Formula & Case & Functional & Remark & ⁶³Cu quadrupole coupling constant CQ [MHz] \\
\hline
m-HfO2 & S dopant on an O site neighboring a Cu interstitial (S_O–Cu_i), charge 0, spin 1/2, on the O site with 3 Hf at a mean 2.08 Å, about C1 symmetry, nucleus: Cu with 2 O at 1.98 to 2.31 Å, 1 S at 2.20 Å and 4 Hf at 2.65 to 2.84 Å, part of the defect and with the most spin & PBEsol on HSE06 geometries & not checked against measurements; this charge is never the stable one & -33.7 \\